First-principles data

Calculations on GaSrSiH in P3m1 with r²SCAN+rVV10 yield an energy relative to competing phases of -21 meV/atom and a cohesive energy per atom of 3.56 eV per atom.
With r²SCAN, we obtain for CoTe in P63/mmc a max. atomic moment of 1.53 μB, a saturation magnetisation μ_0M_s of 0.00 T, a spin polarization ratio at the Fermi energy (absolute value) of 0.0 % and an energetic preference for ferromagnetism over the lowest-lying alternative ordering of -10 meV per magnetic atom.
With GGA-PBE, we obtain for the (0001) surface plane of Sn4Th5 in P63/mcm a surface energy σ of 1.17 J/m².
With r²SCAN+rVV10, we obtain for Be2BaSe3 in Cmcm a calculated band-gap energy of 2.89 eV.
With r²SCAN+rVV10, we obtain for AuLaSb in P63/mmc a magnetic moment per atom of 0.00 μ_B/atom.
With GGA-PBE, we obtain for IrAc in Cmcm a formation energy from the elements of -0.56 eV per atom.
Calculations on TcNbO6 in R3 with r²SCAN+rVV10 yield a formation energy from the elements of -1.97 eV per atom.
With r²SCAN+rVV10, we obtain for HfK2I6 in R-3 a volume of 40.9 Å3/atom.
With r²SCAN, we obtain for Na3NO4 in P21 a magnetic moment per atom of 0.00 μ_B/atom.
With VASP (RPBE), we obtain for Re(0001) with an overlayer of platinum, held at −1% strain and 170 °C a mean d-band energy of -2.62 eV, an energy of the most favorable exchange with the second layer of 0.09 eV, an adsorption energy of CO of -0.931 eV, a M–CO stretching frequency of atop CO of 436 cm⁻¹ and a C-O stretch freq. (CO, top site) of 2065 cm⁻¹.
With r²SCAN, we obtain for Ga8Mg3TeO18 in P3 a magnetic moment per atom of 0.00 μ_B/atom.
With r²SCAN, we obtain for ScGdCBr in R3m a max. atomic moment of 7.04 μB, a saturation magnetisation μ_0M_s of 1.14 T, a spin polarization ratio at the Fermi energy (absolute value) of 17 % and an energetic preference for ferromagnetism over the lowest-lying alternative ordering of 4 meV per magnetic atom.
Calculations on Ba4Pd9Ag4H2 in R-3m with r²SCAN yield a magnetic moment per atom of 0.00 μ_B/atom.
Calculations on the (1 1 0) surface plane of BiPbPt in F-43m with r²SCAN+rVV10 yield a work function Φ of 4.22 eV.
With r²SCAN+rVV10, we obtain for the (0 0 1) surface plane of Yb4Sb2O in I4/mmm a surface energy σ of 0.69 J/m².
With r²SCAN, we obtain for Ni8YLaCa2 in R3m a magnetic moment per atom of 0.00 μ_B/atom.
With the study of a defect (r²SCAN, against HSE06's band edges), we obtain for interstitial H in KLaS2 in R-3m a defect formation energy for a midgap Fermi level, minimized over the allowed atomic chemical potentials of 1.43 eV.
Calculations on dhcp La in P63/mmc with GGA-PBE yield a magnetic moment per atom of 0.00 μ_B/atom.
Calculations on the ZrN (B1) phase at N richness 0.33 with GGA-PBE yield a mean work function ⟨φ⟩ of 2.28 eV and a work function spread of 132 meV.
Calculations on NaVTeO6 in Ima2 with r²SCAN+U yield a formation energy from the elements of -1.80 eV per atom.
With r²SCAN, we obtain for K2AsF5 in Cmcm a volume of 15.7 Å3/atom.
With r²SCAN, we obtain for Ce2PON in P3m1 a ρ of 6.34 g/cm3, an energy relative to competing phases of 45 meV/atom and a cohesive energy per atom of 6.06 eV per atom.
With GGA-PBE, we obtain for the (1 1 1) surface plane of antiperovskite InLa3O a surface energy σ of 0.91 J/m².
Calculations on NbO(PO4) in P4/n with r²SCAN+rVV10 yield a formation energy from the elements of -2.73 eV per atom.
Calculations on the (0 0 1) surface plane of matlockite-type BiOBr with r²SCAN+rVV10 yield a VBM depth below vacuum of 7.44 eV. Measurements on BiOBr (P4/nmm) find an ionisation energy of 5.94 eV (as-prepared powder, UPS).
Calculations on PbBaO2 in Pbcm with r²SCAN+rVV10 yield a volume of 21.1 Å3/atom.
With r²SCAN, we obtain for CaBaSi in Pnma a magnetic moment per atom of 0.00 μ_B/atom.
With HSE06, with the vacuum from r²SCAN+rVV10, we obtain for the (01-12) surface of LuInF6 in R-3 (against: GaAs) an IP (HSE06) of 10.56 eV and an electron affinity (EA) from the HSE06 hybrid functional of 2.69 eV.
Calculations on BiRhF8 in P-1 with HSE yield a calculated minimum direct energy gap of 2.17 eV.
With r²SCAN, we obtain for Sc2Ra2O5 in Ima2 a ρ of 6.77 g/cm3, an energy relative to competing phases of 43 meV/atom and a cohesive energy per atom of 6.10 eV per atom.
Calculations on WC-type MoP with r²SCAN yield a formation energy from the elements of -0.71 eV per atom.
With HSE06+D3, we obtain for Cs2S in P-3m1 a calculated minimum direct energy gap of 3.28 eV, a ρ of 3.88 g/cm3 and an energy relative to competing phases of 130 meV/atom. As measured, Cs2S (Pnma) has a density of 4.19 g/cm³ (direct density measurement).